Simulation summary

At the B3LYP-D4/C-PCM with 12 explicit outer waters level, [Fe(C2H3N3)2(H2O)4]²⁺(aq) (octahedral, quintet, ligand bound by 2 ring N, protonated at ring N ×2; ligand, in any protonation state: 1,2,4-triazole) shows a mean iron–ring nitrogen bond length of 2.167 angstrom, an average Fe–OH₂ bond length of 2.189 angstrom, a number of solute–outer water hydrogen bonds with the solute as donor of 8 and a number of H-bonds accepted from outer-shell waters of 4.